DFT results

r²SCAN ΔSCF on r²SCAN+rVV10 geometries gives a Si atom (bonded to 3 C and Cl) of intact adsorbed SiMe3Cl on clean AlN(10-10) (surface concentration Γ = 1.08 nm⁻²) (remark: its lab check passed, but had no case like this; at best metastable, as a reacted form is lower) a binding energy E_b of the silicon 2p3/2 level with respect to the vacuum level of the surface without adsorbates (calibrated to one measured line) of 106.87 eV.
r2SCAN gives an In atom (bonded to 5 O; 3.93 Å from the defect) at an O vacancy holding one H (charge +1; as H on metal; the missing O was bonded to 4 In; nearest metals In at 2.0 Å, In at 2.1 Å, In at 2.2 Å, In at 2.8 Å and In at 3.7 Å) in In-Ga-Zn oxide (amorphous, 4:1:1 metal atomic ratio) (remark: such values missed their lab check, which had only other elements; a learned potential made the glass) a ¹¹⁵In quadrupole coupling C_Q (eQV_zz/h) of 163 MHz and an asymmetry η_Q of the quadrupole coupling tensor of 0.46.
rev-vdW-DF2 predicts that the surface reaction NH3(ads) + F(ads) → NH2(ads) + HF(ads) on Cu(111) (remark: this method missed its lab check; the top lies below the separated reactants or products) has an E_TS − E_IS, with the reactants adsorbed separately as the initial state of 0.72 eV.
r2SCAN gives a Sb(N) center in beta-trisilicon tetranitride (at the N site with 3 Si neighbors (average distance 1.74 Å), spin moment 0 μB in the +2 charge state and 1 μB in the +1 charge state, with the +2 charge state in a metastable structure) (remark: it has rearranged away from the named sites; one charge is never the lowest (negative U)) a total mass-weighted distortion ΔQ (+2/+1) of 2.66 amu^½ Å and a max. atomic displacement, +2/+1 of 0.19 Å.
r2SCAN gives a Mn(i) center in tetragonal zirconium(IV) oxide (remark: a lower state may be missing) a number of unpaired electrons per defect of charge +7 of 2, a number of unpaired electrons per defect of charge +6 of 3, a number of unpaired electrons per defect of charge +4 of 3, a number of unpaired electrons per defect of charge +3 of 2, a number of unpaired electrons per defect of charge +1 of 4 and a number of unpaired electrons per defect of charge 0 of 3.
ωB97M-V//ωB97X-D3(BJ) gives gas-phase cleavage of GeF2(OH)2⁺ into GeF2(OH) and OH with charge retention on OH (remark: not checked against measurements) a fragmentation energy at 0 K of 5.37 eV.
ωB97M-V/C-PCM//B3LYP-D4 predicts that the reaction of the OH⁻ ion with Si(GeH3)(SiH3)2-H (a cluster model of SiGe) in water that breaks the Si-H bond (3 additional explicit H₂O, etchant at 1 mol L⁻¹, associative reaction path) (remark: this method missed its lab check; the change with temperature is unreliable) has a log10 of the reaction rate per bond in 1/s from the Eyring equation at 80 °C with 1 M etchant of 0.9.
r2SCAN gives (311) cleavage of magnesium monoxide (MgO) (Fm-3m) (interlayer spacing 0.63 Å at the cut, O termination on one face and Mg on the other) (remark: may depend on the slab's thickness) a largest magnetic moment on any atom after complete rigid separation of 0.71 Bohr magnetons.